First-principles data

MgO (Fm-3m), B on Mg's site next to B on Mg's site, charge 0, C2 symmetry, atom: the other of the defect's two B, with 3 O, 1 B and 3 Mg as neighbours by r2SCAN meta-GGA (remark: the structure may be metastable in r2SCAN) → highest local vibrational mode (LVM) frequency with only this atom allowed to move 1081 cm^-1, single-atom vibrational frequency along the axis of intermediate stiffness with all other atoms frozen 694 cm^-1, single-atom vibrational frequency in the softest direction with all other atoms frozen 586 cm^-1
amorphous In-Ga-Zn oxide (In:Ga:Zn = 3:1:1), O atom (bonded to 2 In and 1 Ga at 1.85 to 2.19 Å), defect-free, quenched sample 2 by HSE06 on r2SCAN geometries (remark: such values missed their lab check; a learned potential made the glass) → ¹⁷O C_Q 5.68 MHz
non-crystalline HfO2 with 6.7 surface OH groups per square nanometer, reaction C4H10N* + H2O → BuNH2 + OH* at a full inhibitor layer of butylamine (bound by BuNH2 + OH* → C4H10N* + H2O; 4.2 per nm²), 1.19 nm² surface unit cell, gas-phase pressure of 10 Pa by transition-state theory on HSE06-D3(BJ)//r2SCAN+rVV10 (remark: r2SCAN+rVV10 missed its lab check on layers' densities and losses; a higher saddle may lie on the way; a lower path may exist; an unconfirmed saddle; one patch of a glass that a learned potential made; with estimated vibrations) → Arrhenius E_a of the reaction from the adsorbed state at 250 °C 1.11 eV, log10(k/s⁻¹) from the adsorbed state at 250 °C 5.0, log10 of the rate constant of the reverse reaction in s⁻¹ at 250 °C 6.4, log10 of the reactive uptake coefficient at 250 °C -4.9
orthorhombic antipolar Hf0.5Zr0.5O2 (space group No. 61, Pbca) containing scandium on 6.25% and tantalum on 6.25% of its cation sites, cell and ions relaxed to zero stress, single Hf14Zr14Sc2Ta2O64 SQS cell by HSE06 on r2SCAN+rVV10 geometries (remark: not checked against measurements) → energy relative to the polar orthorhombic Pca2_1 phase -9.0 meV per formula unit
Si(100)-(2×1), with one H on each dimer atom, O atom (in O3Ru; bonded to Ru, and to 2 Si of the surface; one of 2 alike) of reacted RuO4 (split into O2Ru (on Si) and 2 × O (on Si)), coverage 0.85 per nm² by PBEsol ΔSCF on r2SCAN+rVV10 geometries (remark: its lab check passed, but had no case like this; other products may be lower) → oxygen 1s ionisation energy referred to the adsorbate-free surface's vacuum level after calibration against a single measured line 536.33 eV
In2O3 (Ia-3) with Sb on 3.12% of the In sites (9.5×10²⁰ cm⁻³), periodic array of neutral dopants, site beside 6 O, at the undoped r2SCAN lattice, site symmetry -3, no spin-orbit coupling by r2SCAN meta-GGA (remark: not checked against measurements; another form is close in energy, and other methods may prefer it) → rigid-band Fermi level above the CBM of the pristine host at the same electron density 1.691 eV, N(E_F) of the undoped host with rigid bands filled to the same electron concentration 2.4e+21 per eV per cm³
reaction Ga(SH)3(g) → Ga(SH)2(g) + SH(g) by B2GP-PLYP-D3(BJ)//ωB97X-D3(BJ) (remark: not checked against measurements) → ΔE_diss(0 K) 3.44 eV
bare (0001)-oriented ruthenium surface, Ti atom (in I3Ti; bonded to 3 I, and to 3 Ru of the surface) of reacted TiI4 (split into I3Ti (on Ru) and I (on Ru)), adsorbate coverage of 0.99 per nm² by RPBE ΔSCF on r2SCAN+rVV10 geometries (remark: its lab check passed, but had no case like this; its calibration, in a metal, may not carry over; other products may be lower; less sure for a transition metal in a compound) → BE(Ti 2p3/2) relative to the Fermi edge with single-line experimental calibration 454.11 eV
amorphous oxide of Ga and Zn in the atomic ratio 1:2, O atom (bonded to 2 Ga and 2 Zn; to 2 Ga and 1 Zn without the defect; 3.44 Å from the defect) at interstitial H (charge -1; as a hydroxyl; nearest metals Zn at 2.3 Å, Zn at 2.4 Å, Ga at 2.6 Å, Ga at 2.6 Å and Ga at 2.9 Å) by r2SCAN meta-GGA (remark: not checked against measurements; a learned potential made the glass; metals trap two of the electrons, and in HSE06 such forms are almost never as stable as charge +1; without the cell's charged background, about 0.2 eV higher per unit of positive charge; with the core hole its sign may differ) → initial-state chemical shift of the O 1s binding energy from its mean in the defect-free film 0.14 eV, initial-state chemical shift of the O 1s XPS binding energy from the same atom's defect-free value -0.16 eV
gaseous SBr2, name: sulfur dibromide by ωB97X-D3(BJ) → zero-point vibrational energy (ZPVE) 0.064 eV
an isolated pair of neutral Rb and Tc atoms, lowest electronic state found by scalar-relativistic r2SCAN → energy separation of the two lowest-lying electronic configurations found at an internuclear distance of 0.3 Å 0.86 eV, energy separation of the two lowest-lying electronic configurations found at an internuclear distance of 0.4 Å 0.73 eV, energy separation of the two lowest-lying electronic configurations found at an internuclear distance of 1 Å 0.04 eV, energy separation of the two lowest-lying electronic configurations found at an internuclear distance of 1.1 Å 0.66 eV, energy separation of the two lowest-lying electronic configurations found at an internuclear distance of 1.3 Å 0.42 eV, energy separation of the two lowest-lying electronic configurations found at an internuclear distance of 1.4 Å 0.04 eV
reactant complex of the gas-phase ligand exchange WH2Cp2 + AlH3 → WH3Cp + AlH2Cp, total electron spin 0 by ωB97X-D3(BJ) → separation of the aluminum and carbon atoms between which the reaction forms a bond 2.90 Å, Mayer bond order of the new Al–C bond made by the reaction 0.05
wurtzite ZnO (P63mc, no. 186), C-on-O substitution, charge +1, spin 3/2, about C3v symmetry, nucleus: Zn with 3 O at 1.93 to 1.94 Å and 1 C at 2.14 Å, 2.14 Å from the atom with the most spin, mean of 3 alike by PBEsol on HSE06 geometries (remark: this charge is never the stable one; the isotropic part lacks core polarization) → ⁶⁷Zn Fermi contact parameter a 3.62 MHz, b(⁶⁷Zn) (hyperfine convention A∥ = a + 2b) 4.44 MHz
H adsorbed on clean Ir(111), coverage 11.8 nm⁻², in-plane supercell area: 0.76 nm2 by rev-vdW-DF2//r2SCAN+rVV10 (remark: r2SCAN+rVV10 missed its lab check on level shifts) → work function 5.36 eV, Δφ vs. the unmodified surface -0.41 eV
polar orthorhombic (Pca21) Hf0.5Zr0.5O2 with Se on 3.12% of the anion sites, stress-free, one Hf16Zr16O62Se2 SQS, monodomain, 1 = long axis, 3 = polarization direction with fluorite as the nonpolar reference by DFT (PBEsol) (remark: not checked against measurements) → elastic constant C44 52 GPa, elastic constant C55 84 GPa, elastic constant C66 120 GPa
L12 Al3Sc Σ5 (310)[001] symmetric tilt boundary with Si replacing Al, segregant areal density 1.89 nm^-2 by PBEsol + Landauer transport (remark: the same calculation in r2SCAN missed its lab check on pure metals' clean boundaries; may not be converged) → solute-induced increase in specific grain boundary resistance -0.040 fΩ m², area-normalized resistance 1.72 fΩ m², 1 − T̄ (T̄ = mean electron transmission probability) 50.0 %, G/A (Landauer) 0.2907 ×10¹⁵ S/m²